DFT results

V<sub>2</sub>CAs<sub>2</sub> (R-3m, No. 166) by r²SCAN+rVV10 → mass density 5.92 g/cm³, energy relative to the most stable decomposition products 107 meV per atom, cohesion energy 5.17 eV atom⁻¹, electronic DOS g(E<sub>F</sub>) 0.67 per eV per atom
PdSe<sub>2</sub>I (Pmma, No. 51) by r2SCAN → mass density 6.43 g/cm³, cohesion energy 2.82 eV atom⁻¹, electronic DOS g(E<sub>F</sub>) 0.33 per eV per atom